Relaxed structures from a DFT study of Cr on Ga's site in GaAlSb2 (P-4m2)

They can include metastable forms and reference structures, such as a clean host or a free molecule. Learned potentials proposed many of the starting structures, and made any amorphous part.

A periodic cell (Al12CrGa11Sb24, charge +3), relaxed in r2SCAN+rVV10:
48
Lattice="-4.3383 -8.6766 -6.1288 4.3383 -8.6766 6.1288 -8.6766 4.3383 6.1288" pbc="T T T"
Al -6.507 -6.547 -3.086
Sb -6.516 -4.363 -1.561
Sb -2.189 -12.994 -1.521
Sb -6.492 -8.686 -1.515
Sb -2.179 -8.671 -1.506
Sb -2.175 -4.323 -1.511
Cr -0.028 -17.295 0.034
Ga -4.342 -12.993 0
Ga -4.343 -8.691 0.01
Ga -8.661 -4.366 -0.001
Ga -4.358 -4.355 -0.015
Sb -0.015 -2.065 1.416
Sb 0.038 -15.169 1.465
Sb -0.002 -10.818 1.547
Sb -8.681 -6.535 1.519
Sb -4.331 -6.508 1.524
Sb 0.006 -6.509 1.545
Sb -8.66 -2.179 1.493
Sb -4.342 -2.185 1.517
Sb -4.356 -10.859 1.553
Al -10.843 -6.492 3.045
Al -6.499 -6.523 3.044
Al -6.534 -10.855 3.061
Al -2.177 -10.854 3.062
Al -2.167 -6.51 3.061
Al -10.803 -2.178 3.06
Al -6.514 -2.195 3.054
Al -2.183 -2.172 3.057
Sb -6.473 -8.692 4.601
Sb -2.155 -8.684 4.586
Sb -6.504 -4.353 4.606
Sb -2.15 -4.336 4.591
Sb -6.505 -0.011 4.601
Sb -6.65 -13.051 4.712
Sb 2.239 -8.688 4.719
Ga -4.315 -8.67 6.124
Ga -8.658 -8.611 6.069
Ga -8.661 -4.332 6.113
Ga -4.324 -4.327 6.093
Ga -8.663 -0.034 6.102
Ga -4.337 -0.021 6.103
Ga -0.051 -8.671 6.175
Sb -4.333 -6.486 7.622
Sb -4.345 -2.182 7.645
Sb -0.005 -6.481 7.657
Al -6.478 -6.516 9.168
Al -2.185 -6.533 9.169
Al -6.485 -2.148 9.201

A periodic cell (Al12CrGa11Sb24, charge +3, atomic moments summing to 2.2 μB), relaxed in r2SCAN+rVV10:
48
Lattice="-4.3383 -8.6766 -6.1288 4.3383 -8.6766 6.1288 -8.6766 4.3383 6.1288" pbc="T T T"
Al -6.521 -6.515 -3.071
Sb -2.181 -12.992 -1.517
Sb -6.495 -8.681 -1.512
Sb -2.163 -8.679 -1.513
Sb -6.512 -4.35 -1.52
Sb -2.17 -4.349 -1.518
Cr -0.001 -17.322 0.025
Ga -4.322 -8.687 -0.019
Ga -8.67 -4.346 -0.005
Ga -4.337 -4.348 -0.028
Sb -0.007 -15.131 1.529
Sb -4.328 -10.845 1.544
Sb 0.008 -10.828 1.549
Sb -8.675 -6.522 1.521
Sb -4.328 -6.505 1.537
Sb 0.009 -6.518 1.547
Sb -8.684 -2.174 1.517
Sb -4.347 -2.184 1.525
Sb -0.015 -2.187 1.498
Al -6.507 -10.843 3.048
Al -10.845 -6.501 3.031
Al -6.501 -6.512 3.039
Al -10.836 -2.177 3.047
Al -6.515 -2.183 3.033
Al -2.185 -2.169 3.044
Al -2.158 -10.848 3.061
Al -2.161 -6.511 3.054
Sb -6.516 -13.015 4.613
Sb -6.501 -8.67 4.606
Sb -2.171 -8.678 4.615
Sb 2.169 -8.688 4.638
Sb -6.515 -4.338 4.61
Sb -2.171 -4.326 4.615
Sb -6.508 -0.017 4.595
Ga -4.334 -8.669 6.111
Ga -0.021 -8.672 6.146
Ga -8.671 -8.628 6.091
Ga -8.667 -4.337 6.121
Ga -4.344 -4.34 6.096
Ga -0.003 -4.337 6.111
Ga -8.664 -0.035 6.099
Ga -4.34 -0.018 6.09
Sb -4.337 -6.502 7.651
Sb -0.009 -6.497 7.668
Sb -4.34 -2.165 7.658
Al -6.489 -6.519 9.181
Al -2.181 -6.516 9.184
Al -6.492 -2.166 9.194

A periodic cell (Al12CrGa11Sb24, charge +1, atomic moments summing to 2.2 μB), relaxed in r2SCAN+rVV10:
48
Lattice="-4.3383 -8.6766 -6.1288 4.3383 -8.6766 6.1288 -8.6766 4.3383 6.1288" pbc="T T T"
Cr -4.333 -8.673 -6.047
Al -6.522 -6.502 -3.06
Sb -2.179 -13.013 -1.523
Sb -6.495 -8.681 -1.535
Sb -2.175 -8.679 -1.537
Sb -6.521 -4.333 -1.521
Sb -2.186 -4.334 -1.533
Ga -4.342 -13.003 0.003
Ga -4.334 -8.677 -0.003
Ga -8.685 -4.345 0.018
Ga -4.348 -4.344 -0.001
Sb -0.018 -15.12 1.507
Sb -4.337 -10.845 1.526
Sb 0.006 -10.823 1.539
Sb -8.672 -6.523 1.52
Sb -4.33 -6.511 1.515
Sb 0.008 -6.533 1.533
Sb -8.678 -2.163 1.519
Sb -4.337 -2.173 1.517
Sb -0.009 -2.238 1.496
Al -10.849 -6.511 3.046
Al -10.849 -2.169 3.047
Al -6.513 -10.84 3.058
Al -2.17 -10.849 3.063
Al -6.497 -6.503 3.053
Al -2.167 -6.505 3.06
Al -6.506 -2.182 3.051
Al -2.176 -2.179 3.062
Sb -6.551 -13.014 4.628
Sb -6.492 -8.672 4.593
Sb -2.158 -8.677 4.592
Sb 2.21 -8.67 4.642
Sb -6.502 -4.342 4.595
Sb -2.165 -4.344 4.603
Sb -6.5 -0.01 4.586
Ga -4.324 -8.676 6.122
Ga -0.003 -8.675 6.145
Ga -8.67 -8.62 6.087
Ga -8.674 -4.34 6.102
Ga -4.335 -4.337 6.121
Ga -8.677 -0.064 6.08
Ga -4.333 -0.002 6.112
Sb -4.336 -6.505 7.639
Sb -4.332 -2.171 7.638
Sb -0.01 -6.493 7.657
Al -6.489 -6.507 9.189
Al -2.185 -6.513 9.19
Al -6.488 -2.158 9.187

A periodic cell (Al12CrGa11Sb24, charge -1, atomic moments summing to 3.2 μB), relaxed in r2SCAN+rVV10:
48
Lattice="-4.3383 -8.6766 -6.1288 4.3383 -8.6766 6.1288 -8.6766 4.3383 6.1288" pbc="T T T"
Al -2.162 -10.868 -3.039
Al -6.502 -6.481 -3.046
Al -2.163 -6.468 -3.035
Sb -2.166 -13.053 -1.533
Sb -6.516 -8.669 -1.523
Sb -2.154 -8.669 -1.535
Sb -6.482 -4.315 -1.51
Sb -2.152 -4.295 -1.51
Ga -0.017 -13.093 0.017
Ga -8.679 -8.678 0.009
Ga -4.329 -8.669 -0.018
Ga -8.671 -4.326 -0.032
Ga -4.319 -4.317 0.013
Sb -0.002 -10.873 1.491
Sb -4.327 -10.842 1.49
Sb -8.683 -6.495 1.515
Sb -4.346 -6.507 1.517
Sb -0.014 -6.482 1.489
Sb -8.686 -2.17 1.523
Sb -4.331 -2.145 1.525
Sb 0.01 -15.225 1.594
Sb 0.013 -2.13 1.588
Al -6.48 -10.878 3.042
Al -2.165 -10.849 3.048
Al 2.148 -10.826 3.044
Al 2.136 -6.539 3.044
Al -6.522 -6.521 3.064
Al -2.173 -6.509 3.054
Al -6.51 -2.157 3.058
Al -2.162 -2.181 3.085
Sb -6.479 -13.021 4.583
Sb -6.53 -8.704 4.592
Sb -2.2 -8.682 4.585
Sb 2.149 -8.682 4.581
Sb -2.186 -4.356 4.611
Sb -6.509 -4.339 4.591
Sb -6.503 0.017 4.595
Ga -4.361 -8.686 6.117
Ga -0.006 -8.684 6.069
Ga -4.349 -4.351 6.14
Ga 0.002 -4.356 6.12
Ga -8.677 -4.336 6.123
Ga -8.664 0.075 6.145
Sb 0.022 -6.534 7.628
Sb -4.338 -6.524 7.654
Sb -4.343 -2.178 7.656
Al -2.134 -6.488 9.17
Cr -4.336 -4.336 12.237

A periodic cell (Al12CrGa11Sb24, charge -3), relaxed in r2SCAN+rVV10 with forces of up to 0.10 eV/Å left:
48
Lattice="-4.3383 -8.6766 -6.1288 4.3383 -8.6766 6.1288 -8.6766 4.3383 6.1288" pbc="T T T"
Al -2.24 -10.857 -3.055
Al -6.493 -6.458 -3.046
Al -2.238 -6.466 -3.05
Sb -2.156 -13.029 -1.529
Sb -6.52 -8.654 -1.531
Sb -2.134 -8.662 -1.519
Sb -6.474 -4.295 -1.483
Sb -2.123 -4.316 -1.501
Ga -4.325 -8.666 -0.021
Ga -8.666 -4.328 0.001
Ga -4.289 -4.298 0.041
Ga -0.021 -13.124 0.104
Ga -0.006 -8.682 0.057
Ga 0.025 -4.237 0.112
Sb -0.039 -15.393 1.515
Sb 0.027 -10.867 1.543
Sb -4.318 -10.845 1.483
Sb -8.703 -6.503 1.543
Sb -4.346 -6.509 1.531
Sb 0.012 -6.5 1.54
Sb -8.713 -2.166 1.546
Sb -4.336 -2.127 1.547
Sb -0.028 -1.948 1.485
Al -6.479 -10.833 3.03
Al -2.162 -10.828 3.07
Al 2.176 -10.79 3.124
Al 2.167 -6.578 3.122
Al -6.528 -6.524 3.086
Al -2.172 -6.532 3.077
Al -6.525 -2.153 3.07
Al -2.141 -2.177 3.075
Sb -6.442 -13.013 4.521
Sb -6.55 -8.696 4.614
Sb -2.156 -8.683 4.622
Sb -2.176 -4.356 4.612
Sb -6.524 -4.333 4.612
Sb -6.522 0.019 4.606
Sb 2.47 -8.687 4.731
Ga 0.143 -8.702 6.021
Cr -8.443 -12.996 6.076
Ga -4.352 -8.695 6.109
Ga -4.342 -4.358 6.142
Ga 0.017 -4.39 6.136
Ga -4.345 0.005 6.133
Sb 0.027 -6.566 7.636
Sb -4.358 -6.536 7.654
Sb -4.352 -2.169 7.654
Al -2.146 -6.511 9.153

A periodic cell (Al12CrGa11Sb24, charge -3, atomic moments summing to 3.3 μB), relaxed in r2SCAN+rVV10:
48
Lattice="-4.3383 -8.6766 -6.1288 4.3383 -8.6766 6.1288 -8.6766 4.3383 6.1288" pbc="T T T"
Al -2.209 -10.889 -3.053
Al -6.477 -6.477 -3.064
Al -2.204 -6.446 -3.047
Sb -2.17 -8.667 -1.571
Sb -2.142 -13.059 -1.535
Sb -6.508 -8.67 -1.539
Sb -6.459 -4.313 -1.516
Sb -2.102 -4.294 -1.518
Ga -8.649 -8.681 0.032
Ga -4.328 -8.663 -0.024
Ga -0.03 -8.678 -0.019
Ga -8.661 -4.317 -0.039
Ga -4.273 -4.315 0.016
Ga -0.005 -13.078 0.076
Ga 0.042 -4.28 0.08
Sb 0.003 -15.243 1.544
Sb -4.338 -10.819 1.473
Sb -0.034 -10.841 1.479
Sb -8.702 -6.488 1.519
Sb -4.362 -6.518 1.512
Sb -0.035 -6.521 1.483
Sb -8.697 -2.173 1.54
Sb -4.335 -2.14 1.526
Sb 0 -2.11 1.538
Al 2.113 -10.824 3.049
Al -6.473 -10.859 3.052
Al -2.183 -10.833 3.053
Al 2.108 -6.556 3.059
Al -6.532 -6.534 3.069
Al -2.188 -6.53 3.059
Al -2.141 -2.185 3.067
Al -6.509 -2.136 3.069
Sb -6.46 -13.012 4.555
Sb -6.531 -8.696 4.609
Sb -2.208 -8.684 4.611
Sb 2.153 -8.697 4.574
Sb -2.18 -4.359 4.598
Sb -6.514 -4.336 4.589
Sb -6.485 0.021 4.618
Ga 0.01 -8.691 6.075
Ga -4.34 -4.355 6.148
Ga 0.023 -4.362 6.13
Ga -4.366 -8.682 6.151
Sb 0.023 -6.553 7.624
Sb -4.351 -6.518 7.676
Sb -4.354 -2.182 7.671
Al -2.123 -6.492 9.184
Cr -4.314 -4.334 12.185

A periodic cell (Al12CrGa11Sb24, charge -2, atomic moments summing to 3.7 μB), relaxed in r2SCAN+rVV10:
48
Lattice="-4.3383 -8.6766 -6.1288 4.3383 -8.6766 6.1288 -8.6766 4.3383 6.1288" pbc="T T T"
Al -2.199 -10.89 -3.061
Al -6.468 -6.469 -3.074
Al -2.198 -6.445 -3.051
Sb -6.506 -8.672 -1.555
Sb -2.158 -8.667 -1.575
Sb -2.157 -13.054 -1.526
Sb -6.481 -4.317 -1.51
Sb -2.131 -4.302 -1.501
Ga -8.666 -8.679 -0.001
Ga -4.322 -8.667 -0.039
Ga -0.017 -8.679 -0.018
Ga -8.674 -4.319 -0.035
Ga -4.31 -4.313 0.005
Ga -0.025 -13.043 0.053
Ga 0.014 -4.312 0.058
Sb 0.017 -15.181 1.539
Sb -4.331 -10.833 1.481
Sb -0.014 -10.84 1.494
Sb -8.691 -6.495 1.514
Sb -4.345 -6.508 1.51
Sb -0.016 -6.521 1.498
Sb -8.692 -2.169 1.535
Sb 0.008 -2.172 1.54
Sb -4.324 -2.143 1.521
Al -6.473 -10.875 3.06
Al -2.174 -10.842 3.053
Al 2.13 -10.82 3.065
Al 2.13 -6.558 3.068
Al -6.522 -6.52 3.062
Al -2.178 -6.52 3.062
Al -6.503 -2.151 3.058
Al -2.136 -2.201 3.064
Sb -6.478 -13.015 4.581
Sb -6.546 -8.691 4.601
Sb -2.215 -8.684 4.604
Sb 2.182 -8.693 4.588
Sb -2.197 -4.36 4.617
Sb -6.506 -4.336 4.593
Sb -6.51 0.011 4.606
Cr -8.654 -13.015 6.121
Ga -4.379 -8.679 6.134
Ga 0.016 -8.682 6.053
Ga 0.003 -4.361 6.119
Ga -4.352 -4.353 6.162
Sb 0.027 -6.54 7.629
Sb -4.345 -6.524 7.679
Sb -4.343 -2.169 7.669
Al -2.124 -6.481 9.19

A periodic cell (Al12CrGa11Sb24, atomic moments summing to 2.7 μB), relaxed in r2SCAN+rVV10:
48
Lattice="-4.3383 -8.6766 -6.1288 4.3383 -8.6766 6.1288 -8.6766 4.3383 6.1288" pbc="T T T"
Al -6.507 -6.514 -3.092
Sb -2.174 -8.677 -1.55
Sb -6.435 -4.34 -1.556
Sb -2.143 -4.341 -1.551
Sb -2.193 -13.011 -1.542
Sb -6.504 -8.681 -1.54
Ga -0.024 -12.999 -0.022
Ga -8.649 -8.694 0.026
Ga -4.333 -8.674 -0.017
Ga -8.554 -4.345 -0.002
Ga -4.294 -4.336 -0.015
Sb -0.016 -15.199 1.477
Sb -4.341 -10.843 1.508
Sb -0.005 -10.835 1.527
Sb -8.656 -6.511 1.525
Sb -4.336 -6.507 1.504
Sb 0.002 -6.519 1.522
Sb -8.658 -2.175 1.525
Sb -4.349 -2.173 1.515
Sb -0.008 -2.161 1.475
Al -10.86 -6.506 3.025
Al -10.86 -2.174 3.023
Al -2.166 -2.17 3.04
Al -6.481 -10.865 3.092
Al -2.18 -10.839 3.057
Al 2.156 -10.817 3.085
Al -6.494 -6.51 3.067
Al -2.178 -6.505 3.055
Al 2.158 -6.531 3.087
Al -6.5 -2.173 3.075
Sb -6.519 -8.676 4.609
Sb -2.247 -8.67 4.597
Sb -6.502 -4.343 4.607
Sb -2.184 -4.337 4.59
Sb -6.471 -0.005 4.613
Sb -6.398 -13.011 4.675
Sb 2.065 -8.676 4.686
Ga -0.118 -8.678 6.136
Ga -8.684 -4.341 6.106
Ga -4.337 -4.339 6.143
Ga -0.018 -4.335 6.119
Ga -8.656 -0.015 6.106
Ga -4.378 -8.665 6.16
Sb -0.023 -6.501 7.647
Sb -4.335 -6.492 7.688
Sb -4.329 -2.189 7.689
Al -2.157 -6.485 9.23
Cr -4.328 -4.338 12.158

A periodic cell (Al12CrGa11Sb24, atomic moments summing to 2.7 μB), relaxed in r2SCAN+rVV10:
48
Lattice="-4.3383 -8.6766 -6.1288 4.3383 -8.6766 6.1288 -8.6766 4.3383 6.1288" pbc="T T T"
Al -2.194 -10.836 -3.07
Al -2.187 -6.474 -3.072
Al -6.528 -6.473 -3.027
Sb -2.155 -13.011 -1.531
Sb -6.517 -8.661 -1.518
Sb -2.153 -8.653 -1.54
Sb -6.511 -4.302 -1.504
Sb -2.176 -4.317 -1.51
Ga -4.323 -13.007 -0.005
Ga -8.687 -8.657 0.001
Ga -4.325 -8.641 -0.029
Cr -12.889 -4.332 0.029
Ga -8.704 -4.308 -0.019
Ga -4.343 -4.316 0.02
Sb -4.294 -10.812 1.476
Sb 0.033 -10.838 1.525
Sb -8.702 -6.48 1.51
Sb -4.337 -6.496 1.524
Sb 0.024 -6.498 1.533
Sb -4.347 -2.151 1.541
Sb -8.698 -2.146 1.514
Sb -0.051 -15.168 1.559
Sb -0.069 -2.164 1.567
Al -6.456 -10.814 2.998
Al -2.148 -10.841 3.05
Al -6.523 -6.491 3.052
Al -2.159 -6.503 3.06
Al -2.204 -2.187 3.118
Al -6.53 -2.145 3.057
Sb -6.488 -12.987 4.499
Sb -6.487 -8.672 4.58
Sb -2.128 -8.677 4.59
Sb -2.178 -4.359 4.628
Sb -6.505 -4.32 4.59
Sb -6.509 0.034 4.589
Sb 2.259 -8.681 4.651
Ga -8.656 -8.684 6.116
Ga -4.312 -8.672 6.102
Ga 0.056 -8.686 6.113
Ga -8.666 -4.323 6.12
Ga -4.348 -4.339 6.138
Ga -8.671 0.026 6.126
Sb -4.327 -6.516 7.638
Sb 0.03 -6.512 7.625
Sb -4.324 -2.157 7.639
Al -2.135 -6.499 9.139
Al -6.474 -6.5 9.198
Al -6.473 -2.175 9.205

A periodic cell (Al24CrGa23Sb48, charge +1, atomic moments summing to 2.2 μB), relaxed in r2SCAN+rVV10:
96
Lattice="8.6766 0 -12.2576 4.3383 13.0149 -6.1288 8.6766 4.3383 12.2576" pbc="T T T"
Cr 13.02 13 -18.352
Sb 10.845 8.675 -13.771
Sb 10.855 13.016 -13.78
Sb 15.18 13.019 -13.785
Ga 13.015 8.68 -12.254
Ga 13.019 13.012 -12.255
Sb 8.674 2.193 -10.753
Sb 8.681 6.52 -10.741
Sb 13.02 6.511 -10.739
Sb 8.679 10.861 -10.729
Sb 13.013 10.851 -10.734
Sb 17.352 15.191 -10.732
Al 10.846 2.174 -9.194
Al 10.853 6.504 -9.2
Al 10.848 10.837 -9.189
Al 15.182 10.842 -9.197
Al 15.186 15.176 -9.194
Sb 6.509 8.672 -7.653
Sb 15.184 8.678 -7.657
Sb 10.841 13.014 -7.66
Sb 15.172 13.01 -7.656
Sb 6.504 4.332 -7.648
Sb 10.844 4.348 -7.643
Sb 10.851 8.666 -7.645
Sb 6.499 13.026 -7.642
Ga 8.676 4.331 -6.127
Ga 13.025 4.334 -6.132
Ga 8.681 8.669 -6.13
Ga 13.026 8.672 -6.125
Ga 8.685 13.016 -6.115
Ga 13.007 13.017 -6.131
Ga 17.341 13.009 -6.138
Sb 4.344 2.159 -4.607
Sb 8.678 2.168 -4.606
Sb 4.341 6.49 -4.599
Sb 8.686 6.505 -4.609
Sb 13.012 6.502 -4.603
Sb 4.33 10.803 -4.603
Sb 8.671 10.842 -4.608
Sb 17.349 10.846 -4.613
Sb 13.008 10.852 -4.614
Sb 13.011 15.187 -4.61
Sb 17.349 15.176 -4.61
Al 6.51 2.169 -3.065
Al 6.517 6.502 -3.069
Al 10.85 6.507 -3.061
Al 15.193 6.511 -3.071
Al 6.51 10.838 -3.06
Al 10.846 10.843 -3.068
Al 15.178 10.854 -3.078
Al 19.515 10.853 -3.073
Al 15.177 15.183 -3.072
Al 19.504 15.182 -3.058
Sb 2.177 4.339 -1.525
Sb 6.518 4.339 -1.525
Sb 10.85 4.335 -1.532
Sb 15.192 4.342 -1.503
Sb 6.504 8.667 -1.519
Sb 10.843 8.68 -1.525
Sb 15.176 8.684 -1.536
Sb 10.841 13.015 -1.53
Sb 15.175 13.018 -1.528
Ga 4.35 4.343 -0.005
Ga 8.686 4.337 0
Ga 13.004 4.336 0.016
Ga 8.679 8.675 -0.005
Ga 13.012 8.679 -0.006
Ga 17.349 8.711 -0.032
Ga 8.679 13.016 -0.004
Ga 13.01 13.016 -0.007
Ga 17.339 13.034 -0.003
Sb 4.333 2.179 1.521
Sb 8.671 6.51 1.516
Sb 13.011 6.515 1.52
Sb 8.668 10.848 1.511
Sb 13.01 10.852 1.516
Sb 13.012 15.193 1.516
Al 10.837 10.839 3.049
Al 6.508 2.169 3.06
Al 6.508 6.509 3.061
Al 10.837 6.508 3.056
Al 15.173 6.505 3.063
Al 15.181 10.839 3.055
Al 10.851 15.179 3.06
Al 15.173 15.182 3.062
Sb 6.509 4.341 4.597
Sb 10.843 4.34 4.593
Sb 10.841 8.676 4.598
Sb 10.832 13.009 4.598
Ga 8.676 4.338 6.116
Ga 13.008 4.336 6.119
Ga 8.674 8.679 6.119
Ga 13 8.666 6.128
Ga 13.003 12.974 6.105
Sb 8.675 6.509 7.64
Al 10.836 6.518 9.18

A periodic cell (Al24CrGa23Sb48, atomic moments summing to 2.7 μB), relaxed in r2SCAN+rVV10:
96
Lattice="8.6766 0 -12.2576 4.3383 13.0149 -6.1288 8.6766 4.3383 12.2576" pbc="T T T"
Sb 10.853 8.683 -13.799
Sb 10.849 13.016 -13.793
Sb 15.19 13.013 -13.794
Ga 8.686 8.675 -12.271
Ga 13.023 8.678 -12.275
Ga 8.684 13.01 -12.262
Ga 13.021 13.011 -12.273
Sb 8.654 2.142 -10.77
Sb 8.676 6.505 -10.742
Sb 13.016 6.51 -10.744
Sb 8.686 10.838 -10.742
Sb 13.03 10.842 -10.748
Sb 17.357 15.188 -10.732
Al 10.83 2.152 -9.231
Al 10.848 6.503 -9.204
Al 10.862 10.841 -9.209
Al 15.191 10.841 -9.193
Al 6.534 10.863 -9.179
Al 15.18 15.18 -9.201
Sb 6.508 4.335 -7.662
Sb 10.849 4.323 -7.677
Sb 6.524 8.678 -7.66
Sb 10.851 8.674 -7.666
Sb 10.922 13.013 -7.675
Sb 15.208 13.012 -7.657
Sb 15.187 8.676 -7.643
Sb 6.622 13.004 -7.597
Ga 4.341 4.334 -6.134
Ga 8.685 4.332 -6.148
Ga 13.012 4.333 -6.136
Ga 4.354 8.678 -6.138
Ga 8.69 8.678 -6.135
Ga 13.013 8.676 -6.131
Ga 8.792 13.012 -6.133
Ga 13.055 13.018 -6.127
Ga 17.363 13.015 -6.124
Sb 4.337 2.166 -4.611
Sb 8.681 2.166 -4.623
Sb 4.339 6.506 -4.612
Sb 8.672 6.502 -4.623
Sb 13.005 6.505 -4.612
Sb 8.698 10.845 -4.608
Sb 13.022 10.846 -4.607
Sb 17.348 10.849 -4.593
Sb 4.347 10.869 -4.637
Sb 13.011 15.186 -4.6
Sb 17.341 15.185 -4.604
Al 6.515 2.17 -3.079
Al 2.171 6.503 -3.066
Al 6.509 6.506 -3.074
Al 10.833 6.511 -3.073
Al 6.511 10.849 -3.089
Al 10.857 10.846 -3.059
Al 15.177 10.855 -3.053
Al 15.178 15.188 -3.053
Al 19.531 15.195 -3.091
Al 2.184 2.143 -3.04
Al 15.158 6.488 -3.047
Sb 2.16 4.331 -1.523
Sb 6.481 4.336 -1.534
Sb 10.769 4.339 -1.541
Sb 15.064 4.354 -1.452
Sb 6.516 8.679 -1.539
Sb 10.846 8.675 -1.524
Sb 15.164 8.675 -1.527
Sb 10.85 13.017 -1.514
Sb 15.173 13.023 -1.505
Ga 4.325 4.336 0
Ga 8.63 4.338 0.001
Ga 12.891 4.345 0.01
Ga 8.677 8.672 -0.003
Ga 13.005 8.675 0.011
Ga 17.336 8.673 -0.013
Ga 8.676 13.017 -0.001
Ga 13.006 13.024 0.03
Sb 4.348 2.165 1.518
Sb 8.662 6.505 1.526
Sb 12.984 6.509 1.538
Sb 8.679 10.843 1.518
Sb 13.005 10.845 1.536
Sb 13.017 15.196 1.561
Al 15.178 6.506 3.046
Al 6.506 2.172 3.073
Al 6.499 6.51 3.07
Al 10.823 6.512 3.081
Al 10.837 10.849 3.078
Al 15.184 10.844 3.06
Al 10.835 15.216 3.096
Sb 6.514 4.341 4.614
Sb 10.839 4.34 4.621
Sb 10.833 8.679 4.623
Sb 10.852 13.027 4.612
Ga 8.675 4.34 6.153
Ga 8.67 8.67 6.157
Sb 8.674 6.499 7.691
Cr 8.678 4.335 12.141

A periodic cell (Al24CrGa23Sb48, charge -1, atomic moments summing to 3.2 μB), relaxed in r2SCAN+rVV10:
96
Lattice="8.6766 0 -12.2576 4.3383 13.0149 -6.1288 8.6766 4.3383 12.2576" pbc="T T T"
Al 10.885 10.857 -15.352
Al 10.843 6.495 -15.311
Sb 10.858 8.682 -13.799
Sb 10.852 13.022 -13.794
Sb 15.18 13.015 -13.8
Ga 8.696 8.672 -12.276
Ga 13.019 8.675 -12.259
Ga 13.019 13.016 -12.268
Ga 8.665 4.314 -12.217
Sb 8.696 10.835 -10.764
Sb 17.342 15.168 -10.754
Sb 8.65 2.172 -10.666
Sb 8.677 6.514 -10.738
Sb 13.012 6.505 -10.734
Sb 13.025 10.847 -10.737
Al 6.5 2.21 -9.165
Al 10.825 2.196 -9.186
Al 6.512 6.514 -9.188
Al 10.842 6.514 -9.192
Al 6.543 10.848 -9.217
Al 15.194 10.849 -9.192
Al 10.851 10.862 -9.204
Sb 6.505 8.685 -7.66
Sb 10.833 8.695 -7.666
Sb 15.189 8.679 -7.651
Sb 15.209 13.021 -7.652
Sb 6.489 4.364 -7.623
Sb 10.862 4.354 -7.638
Sb 6.533 12.951 -7.643
Sb 10.881 13.02 -7.648
Ga 13.002 8.693 -6.151
Ga 8.694 13.01 -6.156
Ga 4.354 0.003 -6.134
Ga 4.328 4.347 -6.104
Ga 8.68 4.348 -6.13
Ga 13.018 4.35 -6.111
Ga 4.349 8.708 -6.107
Ga 8.669 8.689 -6.13
Ga 13.043 13.02 -6.13
Ga 17.378 13.027 -6.129
Sb 4.325 2.167 -4.598
Sb 8.675 2.172 -4.613
Sb 4.33 6.52 -4.598
Sb 8.666 6.518 -4.605
Sb 12.996 6.539 -4.62
Sb 13.025 10.849 -4.608
Sb 4.391 10.88 -4.607
Sb 8.693 10.853 -4.602
Sb 17.355 10.851 -4.604
Sb 13.017 15.188 -4.602
Sb 17.368 15.206 -4.619
Al 6.505 2.166 -3.07
Al 10.844 2.175 -3.07
Al 6.5 6.512 -3.057
Al 10.834 6.515 -3.066
Al 15.148 6.5 -3.074
Al 6.519 10.826 -3.057
Al 10.856 10.844 -3.063
Al 15.189 10.84 -3.057
Al 15.201 15.191 -3.072
Al 2.164 2.115 -3.034
Sb 15.138 4.349 -1.555
Sb 2.144 4.316 -1.518
Sb 6.48 4.334 -1.525
Sb 10.804 4.344 -1.529
Sb 6.529 8.671 -1.502
Sb 10.852 8.678 -1.515
Sb 15.191 8.667 -1.52
Sb 10.851 13.016 -1.523
Sb 15.189 13.021 -1.528
Ga 4.314 4.327 0.002
Ga 8.646 4.336 -0.006
Ga 12.995 4.354 -0.045
Cr 17.333 4.381 -0.028
Ga 8.69 8.67 0.021
Ga 13.023 8.673 0.006
Ga 8.663 13.008 -0.02
Ga 13.021 13.025 0.006
Sb 4.326 2.157 1.523
Sb 8.682 6.497 1.536
Sb 13.02 6.501 1.523
Sb 13.019 10.849 1.525
Sb 8.689 10.851 1.527
Sb 13.016 15.186 1.536
Al 6.499 2.172 3.061
Al 6.506 6.507 3.068
Al 10.858 6.507 3.069
Al 10.855 10.857 3.078
Al 10.82 15.213 3.055
Sb 6.508 4.34 4.612
Sb 10.853 4.339 4.611
Sb 10.843 8.678 4.612
Sb 10.866 13.037 4.603
Ga 8.682 4.335 6.136
Ga 8.678 8.668 6.145
Sb 8.67 6.498 7.669
